First-principles data

HSE06 with spin-orbit coupling where it matters, at 300 K gives BaGe2 (Pnma) an electron density-of-states effective mass (HSE06) of 0.83 m0.